DFT results

ZrTaC2 [R-3m, no. 166] was studied in RPA on RPBE's orbitals, for r2SCAN+rVV10's lowest face, where its RPA surface energy equals 1.99 J m⁻².
Within RPA on RPBE's orbitals, for r2SCAN's lowest face, ScTi3O [Pm-3m, no. 221] is found to have a RPA surface energy of 1.50 J m⁻².
Within RPA on RPBE's orbitals, for r2SCAN's lowest face, antifluorite rubidium(I) oxide [Fm-3m, no. 225] is found to have a RPA surface energy of 0.25 J m⁻².
AlB2-type scandium diboride was studied in RPA on RPBE's orbitals, for r2SCAN's lowest face, where its RPA surface energy equals 2.60 J m⁻².
Within RPA on RPBE's orbitals, for r2SCAN+rVV10's lowest face, zinc-blende aluminum monophosphide [F-43m, no. 216] is found to have a RPA surface energy of 1.14 J m⁻².
Within RPA on RPBE's orbitals, for r2SCAN's lowest face, B2 NiGa [Pm-3m] is found to have a RPA surface energy of 1.36 J m⁻².
Pd2Ge [I4/mmm] was studied in RPA on RPBE's orbitals, for r2SCAN's lowest face, where its RPA surface energy equals 1.21 J m⁻².
aluminium antimonide was studied in RPA on RPBE's orbitals, for r2SCAN+rVV10's lowest face, where its RPA surface energy equals 0.75 J m⁻².
Within RPA on RPBE's orbitals, for r2SCAN's lowest face, zinc-blende magnesium selenide [F-43m, no. 216] is found to have a RPA surface energy of 0.59 J m⁻².
Within RPA on RPBE's orbitals, for r2SCAN's lowest face, AlSbO4 [Cmmm] is found to have a RPA surface energy of 0.82 J m⁻².
Within RPA on RPBE's orbitals, for r2SCAN+rVV10's lowest face, aluminium diboride [P6/mmm, no. 191] is found to have a RPA surface energy of 1.18 J m⁻².
Within RPA on RPBE's orbitals, for r2SCAN+rVV10's lowest face, OsAl [Pm-3m] is found to have a RPA surface energy of 2.81 J m⁻².
TlO(OH) [Pmn2_1, no. 31] was studied in RPA on RPBE's orbitals, for r2SCAN's lowest face, where its RPA surface energy equals 0.70 J m⁻².
alpha-sodium aluminum dioxide was studied in RPA on RPBE's orbitals, for r2SCAN+rVV10's lowest face, where its RPA surface energy equals 0.85 J m⁻².